{"compound": "rhombohedral In2Al5As4P3", "space_group": "R3m", "system": "-1% equibiaxial strain in (0001)", "method": "PET-OMAD-S (machine-learned potential)", "strain energy [meV/atom]": 2.092, "half-trace of the in-plane stress tensor (compression negative) [GPa]": -1.473}
{"compound": "orthorhombic In3Ga2P4As", "space_group": "Imm2", "system": "-1.5% equibiaxial strain in (001)", "method": "GGA-PBEsol", "strain energy [meV/atom]": 3.465, "half-trace of the in-plane stress tensor (compression negative) [GPa]": -1.588}
{"compound": "zinc-blende magnesium selenide", "system": "+3% biaxial strain parallel to (001), zero out-of-plane strain", "method": "vdW-DF", "strain energy [meV/atom]": 13.82, "half-trace of the in-plane stress tensor (compression negative) [GPa]": 2.421}
{"compound": "trigonal Ru2Ni", "space_group": "P-3m1", "system": "+1.6% equibiaxial strain in (0001)", "method": "GGA-PBEsol", "remark": "doubtful", "strain energy [meV/atom]": 12.63}
{"compound": "9R-barium metasilicate", "system": "uniaxial [1-100] strain of -4.5%", "method": "rigid-ion Morse (force field)", "strain energy [meV/atom]": 13.36, "uniaxial stress σ (positive in tension) [GPa]": -7.819}
{"compound": "zinc-blende beryllium selenide", "space_group": "F-43m", "system": "[001]–[110] shear strain: +2.25%", "method": "PET-OMAD-S (machine-learned potential)", "strain energy [meV/atom]": 1.711, "shear stress component [GPa]": 1.446}
{"compound": "orthorhombic K2TlCl3", "space_group": "Immm", "system": "+1.5% biaxial strain parallel to (100), zero out-of-plane strain", "method": "GGA-PBEsol", "strain energy [meV/atom]": 1.924, "half-trace of the in-plane stress tensor (compression negative) [GPa]": 0.640}
{"compound": "orthorhombic Mn4GaAl", "space_group": "Cmmm", "system": "-1.2% equibiaxial strain in (001)", "method": "PET-OMat-S (machine-learned potential)", "strain energy [meV/atom]": 3.975, "half-trace of the in-plane stress tensor (compression negative) [GPa]": -4.745}
{"compound": "YBiO2I2", "space_group": "P4mm", "system": "+1% biaxial strain in the (001) plane", "method": "LDA", "strain energy [meV/atom]": 1.939, "half-trace of the in-plane stress tensor (compression negative) [GPa]": 1.400}
{"compound": "α-PbO2-type GeO2", "space_group": "Pbcn", "system": "+1.5% biaxial strain in the (001) plane, other dimensions held", "method": "LAK", "strain energy [meV/atom]": 5.595, "half-trace of the in-plane stress tensor (compression negative) [GPa]": 8.349}
{"compound": "monoclinic CuAg2C3N3S3", "space_group": "Cm", "system": "+3.6% equibiaxial strain in (001)", "method": "LDA", "strain energy [meV/atom]": 8.354, "half-trace of the in-plane stress tensor (compression negative) [GPa]": 1.893}
{"compound": "rhombohedral MgZnSe2", "space_group": "R-3m", "system": "-1% equibiaxial strain in (0001)", "method": "PET-MAD-S 1.6 (machine-learned potential)", "strain energy [meV/atom]": 1.835, "half-trace of the in-plane stress tensor (compression negative) [GPa]": -1.501}
{"compound": "monoclinic magnesium pyrovanadate (Mg2V2O7)", "space_group": "C2/m", "system": "-1% equibiaxial strain in (100)", "method": "GGA-PBEsol", "strain energy [meV/atom]": 1.202, "half-trace of the in-plane stress tensor (compression negative) [GPa]": -1.604}
{"compound": "tetragonal Tl2HgSiSe4", "space_group": "I-42m", "system": "+3% biaxial strain parallel to (100), zero out-of-plane strain", "method": "r²SCAN", "strain energy [meV/atom]": 10.76, "half-trace of the in-plane stress tensor (compression negative) [GPa]": 1.930}
{"compound": "monoclinic Li2Ba2ZrS5", "space_group": "C2/m", "system": "-1% equibiaxial strain in (001)", "method": "GGA-PBEsol", "strain energy [meV/atom]": 1.479, "half-trace of the in-plane stress tensor (compression negative) [GPa]": -1.067}
{"compound": "ilmenite-type MgGeO3", "space_group": "R-3", "system": "-3% biaxial strain in the (10-10) plane", "method": "r²SCAN", "strain energy [meV/atom]": 20.83, "half-trace of the in-plane stress tensor (compression negative) [GPa]": -11.88}
{"compound": "trigonal Ge2Si", "space_group": "P-3m1", "system": "-1.5% equibiaxial strain in (0001)", "method": "PET-MAD-S 1.6 (machine-learned potential)", "strain energy [meV/atom]": 5.259, "half-trace of the in-plane stress tensor (compression negative) [GPa]": -2.646}
{"compound": "trigonal LiTlZrF6", "space_group": "P312", "system": "+1.5% equibiaxial strain in (0001)", "method": "r²SCAN", "strain energy [meV/atom]": 1.230, "half-trace of the in-plane stress tensor (compression negative) [GPa]": 0.757}
{"compound": "NaYO2", "space_group": "P63/mmc", "system": "-1% uniaxial strain along [11-20]", "method": "r²SCAN", "strain energy [meV/atom]": 0.921, "uniaxial stress σ (positive in tension) [GPa]": -2.119}
{"compound": "Al4GeO8", "space_group": "C2/m", "system": "+2% uniaxial strain along [100], other dimensions held", "method": "r²SCAN", "strain energy [meV/atom]": 2.882, "uniaxial stress σ (positive in tension) [GPa]": 4.628}
{"compound": "rhombohedral Y2In2GaN5", "space_group": "R-3m", "system": "-1.5% equibiaxial strain in (10-10)", "method": "r2SCAN+SOC", "strain energy [meV/atom]": 5.492, "half-trace of the in-plane stress tensor (compression negative) [GPa]": -4.836}
{"compound": "tetragonal cadmium(II) selenide (CdSe)", "space_group": "P4_2/mnm", "system": "[110]–[001] shear strain: +3.6%", "method": "WC", "strain energy [meV/atom]": 1.099, "shear stress component [GPa]": 0.331}
{"compound": "orthorhombic Ca6PtAg", "space_group": "Amm2", "system": "+2.25% strain along the [010] axis, no transverse cell relaxation", "method": "PET-OMAD-S (machine-learned potential)", "strain energy [meV/atom]": 2.101, "uniaxial stress σ (positive in tension) [GPa]": 0.954}
{"compound": "tetragonal InGaTe2", "space_group": "I4/mcm", "system": "uniaxial [100] strain of -1.5%", "method": "BEEF-vdW", "strain energy [meV/atom]": 0.599, "uniaxial stress σ (positive in tension) [GPa]": -0.363}